{"compound": "Cl-terminated Ge(100)-(2×1) (one Cl per dimer atom)", "system": "etch step (*Ge)2(*GeCl)GeCl + HF(g) → (*Ge)2GeClF + *GeHCl (HF breaking the Ge-Ge dimer bond), 1.28 nm² slab model", "method": "r2SCAN+rVV10", "Ge-F distance at the transition state (a bond that the reaction forms) [Å]": 2.09, "Ge-H distance at the transition state (a bond that the reaction forms) [Å]": 2.00, "F-H distance at the transition state (a bond that the reaction breaks) [Å]": 1.02, "Ge-Ge distance at the transition state (a bond that the reaction breaks) [Å]": 3.26}
{"compound": "Si₀.₅Ge₀.₅(100)-(2×1) with one F per dimer atom", "system": "etch step (*Ge)2GeF2 + HF(g) → (*Ge)GeF3 + *GeH (HF breaking the Ge-Ge back bond; once the site has reacted with 1 F2), A = 1.22 nm² per surface cell", "method": "r2SCAN+rVV10", "remark": "one random arrangement of the alloy", "Ge-F distance at the transition state (a bond that the reaction forms) [Å]": 1.94, "Ge-H distance at the transition state (a bond that the reaction forms) [Å]": 1.92, "F-H distance at the transition state (a bond that the reaction breaks) [Å]": 1.07, "Ge-Ge distance at the transition state (a bond that the reaction breaks) [Å]": 3.28, "lower bound on the transition state's imaginary frequency [cm-1]": 306}